[r²SCAN] V_O defect in the interface region of SiO2 on Si(001), within a-SiO2, 3.1 Å beyond interface 2, first shell of 2 Si (remark: one site in one model; one charge is only metastable; its rebonding leaves an atom further out short of a bond; the defect moves or rebonds away from this site; not converged with the cell's size; the same calculation in HSE06 missed its lab check): +2/0 trap level above the silicon valence band edge = -1.00 eV